When NdAlBi2 (P6/mmm, no. 191) is calculated with PET-OMat, harmonic, on a structure that the potential relaxed and DFT didn't, the MLIP-predicted lowest ω_opt(Γ) (< 0 if imaginary) is -18 cm-1, the maximum phonon frequency at Γ from a machine-learned interatomic potential (no NAC) is 400 cm-1, the lowest phonon frequency at cell-doubling wavevectors from a machine-learning potential (negative if imaginary) is -42 cm-1, the MLIP minimum phonon frequency ω_min (negative if imaginary, otherwise 0) is -42 cm-1 and the upper limit of the phonon spectrum predicted by an ML potential is 402 cm-1. We ran r2SCAN+rVV10 on MgPNS2 (I41/a, no. 88) and found that its density ρ is 2.33 g/cm³, its formation energy ΔEcp relative to the most competing phases is 71 meV atom⁻¹ and its crystal binding energy relative to isolated atoms is 4.17 eV/atom. We ran r2SCAN on Ni2WAl (Fm-3m, no. 225) and found that its total magnetic moment per atom is 0.00 μ_B/atom. Measurements on CaCO3 (R-3c) find a cohesive energy of 2849.3 kJ/mol, or 5.9062 eV per atom (298 K, standard enthalpy of atomisation). Measurements on CaCO3 (calcite, R-3c) find a density of 2.72 g/cm³ (specific gravity). When CaCO3 (P21/c) is calculated with r2SCAN, the density ρ is 3.41 g/cm³, the formation energy ΔEcp relative to the most competing phases is 278 meV atom⁻¹ and the crystal binding energy relative to isolated atoms is 5.80 eV/atom. We ran r2SCAN on Tl4TiO4 (P21/c, no. 14) and found that its total magnetic moment per atom is 0.00 μ_B/atom. When Ca2CoPd2Si (C2/m) is calculated with PBEsol, the total magnetic moment per atom is 0.00 μ_B/atom. We ran r2SCAN on MgAl3O (P3m1, no. 156) and found that its formation enthalpy is -1.16 eV/atom. When ZrAuTl (F-43m, no. 216) is calculated with r2SCAN, the density ρ is 11.83 g/cm³, the formation energy ΔEcp relative to the most competing phases is 42 meV atom⁻¹ and the crystal binding energy relative to isolated atoms is 4.09 eV/atom. We ran r2SCAN on Ca3La2N4 (P-1) and found that its total magnetic moment per atom is 0.00 μ_B/atom. We ran r2SCAN on Ca3ZrO5 (P-1) and found that its average volume per atom is 14.4 Å^3/atom. When SrSn2Se5 (Pccn, no. 56) is calculated with r2SCAN, the formation enthalpy is -0.87 eV/atom. When Na2Ba12Ni7O27 (P321) is calculated with r2SCAN, the formation enthalpy is -2.08 eV/atom. When Hf2Cu7 (P3m1, no. 156) (spin polarization neglected) is calculated with r2SCAN, the formation enthalpy is -0.12 eV/atom. When Sr2Ti2RuN5 (Immm, no. 71) is calculated with r2SCAN, the formation enthalpy is -1.24 eV/atom. When Cu2V2O7 (Fdd2) is calculated with r2SCAN+U, the formation enthalpy is -1.78 eV/atom. When MnCo3 (P4/mmm, no. 123) is calculated with r2SCAN, the modulus of rigidity is 110 GPa and the tensile modulus is 276 GPa.